Computed values

HISS run on scandium sulfide Sc2S3 [Fddd, #70], (010) surface, 5.1 Å thin film finished: EA = 3.5 eV